DFT results

Within GGA-PBEsol, the (110) surface of Mg2FeGa3 (Cmcm) (9.0 Å film) is found to have a surface formation energy of 0.95 J/m2. Within GGA-PBEsol, a neutral Ge interstitial in GeSi3C3Sn (P3m1) (48-atom cell) (remark: doubtful: the cells may differ in a second way, such as a distortion that only some of them made, so their differences needn't come from the stated change) is found to have an electronic DOS in a window of about ±0.4 eV centered on the Fermi energy of 0.118 states/eV per atom. Within r²SCAN, Ti replacing Sn (TiSn) in IrSn2 (Fm-3m) (1 in 16) (remark: doubtful) is found to have a substitutional energy of -1.43 eV. Mo2CoNiSi2 (R3m) was studied in GGA-PBEsol, where its electronic DOS in a window of about ±0.4 eV centered on the Fermi energy equals 1.064 states/eV per atom. Within GGA-PBEsol, a neutral Li interstitial in TiSn3S6Se2 (R-3m) (24-atom cell, from the pure elements) is found to have a formation enthalpy of -2.45 eV. Ta2NbSe12I (P-421c) was studied in PET-OMat-S (machine-learned potential), where its mean atomic volume equals 29.4 Å^3/atom. The (110) face of Sc2IrAg (Fm-3m) (4.6 Å film) was studied in HSE, where its vacuum work function equals 3.40 eV. Co replacing Ga (CoGa) in Zn3GaO4 (I-42m) (1 in 4) was studied in GGA-PBEsol, where its electronic DOS in a window of about ±0.4 eV centered on the Fermi energy equals 0.164 states/eV per atom, its spin polarisation in the vicinity of the Fermi level equals -47.45 %, its net magnetic moment of the simulation cell (spin only) equals 2.745 μB and its maximum site-projected spin moment equals 2.272 μB.